{"compound": "gold", "system": "+1.5% uniaxial strain along [111], other dimensions held", "method": "LDA", "density of states within about 0.2 eV of the Fermi energy [states/eV per atom]": 0.295, "mean Fermi speed [10⁵ m/s]": 13.12, "direction-averaged Drude plasma frequency [eV]": 8.744, "ab-plane unscreened plasma frequency [eV]": 8.766, "intraband plasma frequency ωp (E ∥ c) [eV]": 8.699, "directionally averaged resistivity–mean free path product [10⁻¹⁶ Ω m²]": 8.579, "observed": "unstrained Au (Fm-3m): plasma energy 9.02 eV (Drude fit to measurements, epsilon infinity taken as 1), plasma energy 8.9 eV (Drude fit with constant interband permittivity), plasma energy 9.06 eV (Drude fit to measured dielectric function)"}
{"compound": "1T-titanium diselenide", "space_group": "P-3m1", "system": "+3.6% uniaxial strain along [11-20]", "method": "r²SCAN+D3(BJ)", "density of states within about 0.2 eV of the Fermi energy [states/eV per atom]": 0.221, "mean Fermi speed [10⁵ m/s]": 2.929, "E(ε) − E(0) [meV atom⁻¹]": 9.169, "uniaxial tensile stress (negative in compression) [GPa]": 3.656}
{"compound": "ZrTi3C4", "space_group": "Pm-3m", "method": "r2SCAN", "density of states within about 0.2 eV of the Fermi energy [states/eV per atom]": 0.119}
{"compound": "Pt-Cu-Ni compound Pt2Cu5Ni", "space_group": "I4/mmm", "system": "-1% biaxial strain in the (100) plane", "method": "AM05", "remark": "doubtful: the average over energy may be far from the value at the Fermi level itself, and can even change the other way", "density of states within about 0.2 eV of the Fermi energy [states/eV per atom]": 0.770}